crystal, symmetry, case, theory, remark, surface energy [J/m2]
Cr2TiTe4 (chromium titanium telluride), C2/m, (30-1) face, DFT-r2SCAN, -, 0.38
NiIrP (nickel iridium phosphide), Pnma, "(201) face, spin-paired calculation", DFT-r2SCAN, -, 1.42
BaAg2SiTe4, I222, (010) face, r2SCAN+rVV10, -, 0.34
In2MoO6, P321, (10-10) surface, r2SCAN+rVV10, -, 1.34
MoP2, Cmc21, (021) surface, r2SCAN+rVV10, -, 1.88
ordered CdSnAs1.5P0.5, C2, (201) face, DFT-r2SCAN, -, 0.63
Ag-In compound Ag8In, I4/mmm, (301) face, DFT-r2SCAN, -, 0.87
Mg2Ge3O8, P63mc, (0001) face, r2SCAN+U, may be polar, 1.20
HfZrO (hafnium zirconium oxide), P21/c, (010) face, DFT-r2SCAN, -, 1.92
In3SbTe3, Cm, (010) surface, r2SCAN+rVV10, -, 0.44
PbCuAsO4, P-1, (010) face, r2SCAN+U, -, 0.32
Gd-Ru-Bi compound Gd6RuBi2, P-62m, (0001) face, DFT-r2SCAN, -, 1.00
Hf-Ga compound Hf2Ga, I4/mcm, (111) face, DFT-r2SCAN, -, 2.04
Rb2Tl4O7 (rubidium thallium oxide), P-31m, (11-21) face, r2SCAN+rVV10, -, 0.81
Tl2Pd3Se4, Fmmm, (001) surface, DFT-r2SCAN, -, 0.11
Cu2ZnSiSe2S2, Pc, (010) face, DFT-r2SCAN, -, 0.33